Calculated properties

compound & symmetry & case & functional & remark & result \\
\hline
gas-phase reaction GaH2(NiPr2) → GaH2 + NiPr2 & - & - & a collision-limit estimate on CCSD(T)//PBE0-D3(BJ) & not checked against measurements & log10 k$_{∞}$ (s⁻¹), upper bound, 200 °C -18.6; log10 k$_{∞}$ (s⁻¹), upper bound, 300 °C -12.1; log10 k$_{∞}$ (s⁻¹), upper bound, 400 °C -7.5 \\
the gas-phase protolysis WCl6 + N2H4 → W(NH2NH)Cl5 + HCl & - & - & CCSD(T)//ωB97X-D3(BJ) & the same calculation in ωB97M-V missed its lab check on transition metals' reaction enthalpies & molar reaction enthalpy Δ$_{r}$H at T = 298 K -69.7 kJ mol⁻¹ \\
rutile SnO$_{2}$ & - & Si on the Sn site, charge +1, spin 1/2, about C2v symmetry, nucleus: Sn with 6 O at 2.06 to 2.09 Å, 4.87 Å from the atom with the most spin, mean of 4 alike & PBEsol on HSE06 geometries & the isotropic part lacks core polarization & isotropic ¹¹⁹Sn hyperfine coupling constant A$_{iso}$ 17.5 MHz; anisotropic part (A∥ − a)/2 of the ¹¹⁹Sn hyperfine interaction -0.26 MHz \\
wurtzite AlN doped with 33.3% In on the cation sites & - & (0001) film under +2% biaxial strain, one quasirandom Al$_{32}$In$_{16}$N$_{48}$ supercell, lowest of the unconstrained polarization-reversal paths found, 48 f.u. reversed & r²SCAN+rVV10 & not checked against measurements & energy barrier for polarization reversal 87.0 meV per formula unit \\
InGaZnO$_{4}$ in the amorphous state & - & Ga atom (bonded to 4 O at 1.81 to 1.93 Å), sample 3, generated by quenching, no defect introduced & r2SCAN & such values missed their lab check; a learned potential made the glass & C_Q(⁷¹Ga) 30.0 MHz; asymmetry parameter η of the electric field gradient tensor 0.57 \\
180° DW on (21-30) in wurtzite-type Zn$_{0.750}$Mg$_{0.250}$O & - & IDB* with kinks 2.5 u.c. apart, migration step = shift of the existing kinks, one random sample, N = 216 sites & r²SCAN+rVV10 & - & single-domain lattice parameter a 3.235 Å; single-domain lattice constant c 5.169 Å \\
low quartz (SiO$_{2}$) & - & complex formed by a native O interstitial and Zr on the Si site, charge +2, spin 1, about C1 symmetry, nucleus: Zr with 5 O at 1.89 to 2.36 Å, part of the defect, 3.45 Å from the atom with the most spin & r²SCAN on HSE06 geometries & the sign means little, as η is near 1 & quadrupole interaction constant eQV_zz/h for zirconium-91 30.9 MHz \\
monoclinic HfO$_{2}$ & - & Al on the Hf site, charge 0, spin 1/2, about C1 symmetry, nucleus: O with 3 Hf at 2.04 to 2.17 Å, 2.74 Å from the atom with the most spin & DD-PBE0 on HSE06 geometries & a lower, rearranged state exists & Fermi contact hyperfine coupling a$_{iso}$ of ¹⁷O -8.72 MHz; electron–nuclear dipolar coupling constant T for ¹⁷O (A∥ = A$_{iso}$ + 2T) -7.56 MHz; ¹⁷O quadrupole coupling constant 1.23 MHz; N↑ − N↓ in the atom's Voronoi cell 0.042 electrons \\
amorphous Al2O3 with 7.2 OH per nm² & - & B atom (in B2H6; bonded to 4 H) of reacted B2H6 (rearranged), coverage 0.90 per nm² & r²SCAN+rVV10 & one small patch, and a learned potential made the glass; the surface is metastable, as it has a lower form; other products may be lower & d$_{min}$(B–H) 1.21 Å; maximum bond distance r$_{max}$(B–H) 1.29 Å; height relative to the topmost heavy atom of the surface before adsorption 0.4 Å \\
clean Ru(0001) & - & TiI4 adsorbed, 1.01 nm² supercell & optB88-vdW//r²SCAN+rVV10 & not checked against measurements & molecular E$_{ads}$, negative for exothermic adsorption -4.67 eV \\
wurtzite-structure AlN containing 25 at.% beryllium and 25 at.% silicon relative to total cations & - & stress-free, Al$_{24}$Be$_{12}$Si$_{12}$N$_{48}$ SQS supercell, one configuration & HSE06 & - & basal-plane static dielectric constant at fixed strain 8.88; static dielectric constant parallel to c at constant strain, ε$_{∥}$^S 9.99 \\
formation of SiCl* and an adsorbed fluorine atom from SiClF* on silicon-terminated C49-type TiSi$_{2}$(021) (Miller indices for a < c < b) & - & - & optB88-vdW//rev-vdW-DF2 & not checked against measurements & energy of reaction with all species adsorbed separately -0.10 eV \\
Zr$_{5}$Pb$_{3}$Sn & No. 193 & after r2SCAN structural relaxation & r²SCAN + Boltzmann transport with a constant relaxation time & this method missed its lab check on Hall coefficients for a constant mean free path; so anisotropic that a polycrystal's value can lie far from the mean & ordinary low-field Hall coefficient R$_{H}$ for B ∥ a at 295 K (negative for electrons) -2.52 ×10⁻¹⁰ m³/C; low-field ordinary Hall coefficient R$_{H}$ at 295 K for B ∥ c 7.54 ×10⁻¹⁰ m³/C; direction-averaged ordinary low-field Hall coefficient R$_{H}$ at 295 K (negative for electrons) 0.832 ×10⁻¹⁰ m³/C \\
the reaction Mo(NH)(OH)Cl2* → Mo(OH)Cl2* + NH* on Mo/N-terminated β-Mo2N(001) & - & - & rev-vdW-DF2 & - & breaking Mo-N bond distance at the TS 2.75 Å; abs(ν$_{imag}$) at the TS, rigid slab 90 cm-1; net adsorbate charge at the transition state from Bader analysis -1.64 e; zero-point energy correction to the forward activation energy -0.03 eV \\
interstitial N in a stack of amorphous HfO2 between TaN(001) electrodes & - & 2.1 Å from the electrode's outer plane at interface 1, 8.0×10¹³ per cm² & r2SCAN & one site in one model; only its sign was checked against measurements & change in electron barrier height, ΔΦ$_{B}$,n (positive = higher EWF) 0.13 eV \\
a free-standing (101) film of 3 cation layers cut from tetragonal (P42/nmc) ZrO2 & - & indexed on a 3.6 × 3.6 × 5.2 Å cell, with 4 × (O replaced by 2 F) on each face per 45 Å² cell & one-shot HSE06 on r²SCAN+rVV10 orbitals and geometries & not checked against measurements; it may have no barrier to the lower form; only metastable & E$_{surf}$ (mean of both faces, relative to the crystal and free HF and H2O at 0 K) -0.65 J m-2; relative energy ΔE with the bulk m-phase (P21/c) and isolated HF and H$_{2}$O at 0 K as reference states -212.7 meV per cation; formation energy of the F-substituted slab from the clean slab and HF with loss of H$_{2}$O, per O replaced by 2 F (negative if favourable) -1.279 eV; ionisation energy minus that of the adsorbate-free film (taken from the bulk valence band edge, mean of both sides) 2.69 eV \\
Si & No. 227 & In_Si at the (111) intrinsic stacking fault, q = -1 & r²SCAN (VASP) & - & Bader charge of In at the site nearest the fault plane 0.2 e; d$_{min}$(In–Si) at the site closest to the fault plane 2.524 Å; In off-site displacement (site nearest the fault plane) 0.02 Å; Bader charge of In far from the fault 0.2 e; distance from In to its nearest Si neighbor in the bulk-like region far from the fault 2.511 Å; In off-site displacement (far from the fault plane) 0.00 Å \\
GaAs (F-43m) with Zn on 3.12% of the Ga sites (6.9×10²⁰ cm⁻³) & - & periodic array of neutral dopants, at the undoped r2SCAN lattice, site symmetry -43m & r2SCAN & not checked against measurements & average Zn nearest-neighbor distance 2.435 Å; displacement of the Zn atom from its ideal lattice site 0.00 Å; mean nearest-neighbour distance at the substitution site in the pristine host 2.454 Å \\
NHNH adsorbed on Mo(321) & - & - & optB88-vdW//rev-vdW-DF2 & the same calculation in rev-vdW-DF2 missed its lab check & E$_{ad}$ (negative = bound) -3.54 eV; formation energy referenced to gas-phase NH$_{3}$ and H$_{2}$ -0.37 eV \\
Si(001)-2×1 surface with a single subsurface P atom beneath the reactive site, otherwise clean & - & reaction SiH2Cl* → SiHCl* + H* (decomposition of an adsorbed fragment; the group's H moves to a surface Si atom that is three or more bonds from its site, and its Si atom bonds to a surface Si atom that is two bonds from its site) at the two atoms of one dimer (Si-SiH2Cl and Si-Cl), 2.36 nm² surface cell & rev-vdW-DF2//r²SCAN+rVV10 & not checked against measurements; a bare dimer is flat rather than buckled in some state; its electronic state is in doubt & energy of reaction -0.19 eV; ΔE$_{r}$ to the product at the lowest-energy site found -1.04 eV \\
RhSi & No. 62 & interstitial O (O$_{i}$) diffusion, slowest direction, parallel to [100] & r²SCAN + harmonic transition-state theory & not checked against measurements; rough, as the barrier is comparable to kT & common logarithm of the diffusion constant in m² s⁻¹ at 100 °C -25.8; common logarithm of the diffusion constant in m² s⁻¹ at 400 °C -17.0; common logarithm of the diffusion constant in m² s⁻¹ at 800 °C -12.9; diffusion E$_{a}$ (local Arrhenius slope, 400 °C) 1.46 eV; log₁₀ of the diffusivity prefactor in m²/s at 400 °C -6.1 \\
the reaction PH* → H* + P* on Ni/Si-terminated NiSi(111) & - & - & optB88-vdW//rev-vdW-DF2 & not checked against measurements & energy of reaction with all species adsorbed separately -0.91 eV \\
Fe adatom on a free-standing 1H-WS$_{2}$ monolayer with a V_S2 column vacancy (top and bottom S of the same column missing) & - & where the atom settles on the sheet & r²SCAN+rVV10 & this method missed its lab check & distance from the sheet's mid-plane 1.86 Å \\
electron-attachment-induced fragmentation of vapor-phase WOCl$_{4}$(OH$_{2}$) into WCl$_{4}$(OH$_{2}$)⁻ and neutral O & - & - & ωB97M-V//ωB97X-D3(BJ) & not checked against measurements & 0 K thermochemical threshold energy 3.43 eV \\
AlF$_{3}$ (amorphous) & - & reaction Al* + 3 F* + 2 C2H6(g) → Al vacancy + AlF(C2H5)2(g) + 2 HF(g) at a top Al atom (originally bonded to 5 F), 1.39 nm² surface cell & r²SCAN+rVV10 & this method missed its lab check on which materials etch; one site of one small amorphous model & total reaction energy per atom removed 8.40 eV \\
wurtzite GaN & - & Mo on the Ga site, charge +3, atom: Ga with 4 N at 1.91 to 2.08 Å, 3.3 Å from the defect & r2SCAN & - & net Bader charge on Ga in the ground state 1.62 e; Bader charge difference Δq of Ga (defective minus pristine crystal) 0.01 e \\
oxygen-deficient antipolar Pbca ZrO$_{2}$ with cation fractions of 3.12% La and 3.12% Y compensated by vacancies at 1.56% of the oxygen positions & - & stress-free, Zr$_{30}$LaYO$_{63}$ SQS supercell, one configuration & PBEsol & not checked against measurements & energy relative to the polar orthorhombic Pca2_1 phase -9.5 meV per formula unit \\
O⁻ production by DEA to gas-phase TaOCl$_{2}$ with TaCl$_{2}$ as the neutral fragment & - & - & r²SCAN-D4//ωB97X-D3(BJ) & not checked against measurements; a ground state's spin is unsure & 0 K thermochemical threshold energy 6.75 eV \\
Cd on Sn's site in free-standing monolayer 1T-SnSe2 & - & - & HSE06 & such sites, shapes and spins missed their lab check & net spin magnetic moment (q = -2) 0.0 μ_B; d$_{NN}$(Cd–Se), q = -2 2.82 Å; Bader charge of the Cd atom in charge state -2 0.88 e \\
chlorine-terminated Si(001)-2×1 surface & - & reaction SiH2(g) + Cl* → SiH2Cl* (insertion in a surface bond) at a surface Ge atom next to Si, 2.36 nm² surface cell & transition-state theory on r²SCAN+rVV10 & not checked against measurements; a higher saddle may lie on the way; a lower path may exist & log k (base 10, s⁻¹) referenced to the adsorbed state, T = 400 °C 4.6; log k (base 10, s⁻¹) referenced to the adsorbed state, T = 600 °C 6.5; log k (base 10, s⁻¹) referenced to the adsorbed state, T = 800 °C 7.7; log k (base 10, s⁻¹) referenced to the adsorbed state, T = 1000 °C 8.5 \\
β-Si$_{3}$N$_{4}$(0001) with 6.0 OH/nm² and 6.0 NH/nm² & - & reaction OH* + Hacac → acac* + H2O (Hacac = acetylacetone (enol)), 1.50 nm² supercell & r²SCAN+rVV10 & not checked against measurements; the slab has a lower form & reaction energy before product desorption, relative to the separated reactants -0.32 eV; ΔE$_{rxn}$ (separated reactants → separated products) 0.16 eV; ΔE$_{des}$ (gaseous product) 0.48 eV \\
TiN & No. 225 & Fe diffusion via vacancies, on the N sublattice, in a pair with one N vacancy & PBEsol on r²SCAN geometries & the same calculation in r2SCAN missed its lab check & activation energy of diffusion at a fixed vacancy concentration 2.33 eV \\